ωB97M-V//ωB97X-D3(BJ) run on gaseous ZnPh, name: phenylzinc finished: change in cation energy upon geometry optimization from the neutral structure = -0.13 eV, change in anion energy upon geometry optimization from the neutral structure = -0.09 eV
ωB97M-V//ωB97X-D3(BJ) run on gaseous BCl2, name: boron dichloride finished: change in cation energy upon geometry optimization from the neutral structure = -1.50 eV, change in anion energy upon geometry optimization from the neutral structure = -0.64 eV
ωB97M-V//ωB97X-D3(BJ) run on gaseous MnMe(CO), name: carbonyl(methyl)manganese (remark: a structure keeps a stray imaginary mode) finished: change in cation energy upon geometry optimization from the neutral structure = -0.62 eV
ωB97M-V//ωB97X-D3(BJ) run on gaseous Hf(OH)4, name: tetrahydroxohafnium finished: change in cation energy upon geometry optimization from the neutral structure = -0.73 eV
ωB97M-V//ωB97X-D3(BJ) run on gaseous CaI2, name: calcium diiodide finished: cation relaxation energy (E_rearranged − E_neutral geometry) = -1.01 eV, change in anion energy upon geometry optimization from the neutral structure = -0.22 eV
ωB97M-V//ωB97X-D3(BJ) run on gaseous AlMe2(iBu), name: isobutyldimethylaluminium finished: change in cation energy upon geometry optimization from the neutral structure = -0.90 eV
ωB97M-V//ωB97X-D3(BJ) run on gaseous Si(OMe)3, name: trimethoxosilicon finished: change in cation energy upon geometry optimization from the neutral structure = -1.63 eV, change in anion energy upon geometry optimization from the neutral structure = -0.88 eV
ωB97M-V//ωB97X-D3(BJ) run on gaseous BMe2(OH), name: hydroxydimethylborane finished: change in cation energy upon geometry optimization from the neutral structure = -0.82 eV
ωB97M-V//ωB97X-D3(BJ) run on gaseous IrHF3, name: trifluorohydridoiridium (remark: spin-contaminated) finished: change in cation energy upon geometry optimization from the neutral structure = -0.92 eV
ωB97M-V//ωB97X-D3(BJ) run on gaseous ScCl3(NHMe2), name: trichloro(dimethylamine)scandium finished: change in cation energy upon optimization from the neutral structure to loosely bound fragments = -1.26 eV
ωB97M-V//ωB97X-D3(BJ) run on gaseous SiMeI, name: iodo(methyl)silicon finished: change in cation energy upon geometry optimization from the neutral structure = -0.37 eV, change in anion energy upon geometry optimization from the neutral structure = -0.20 eV
ωB97M-V//ωB97X-D3(BJ) run on gaseous SiF2I2, name: difluorodiiodosilane finished: change in cation energy upon geometry optimization from the neutral structure = -0.38 eV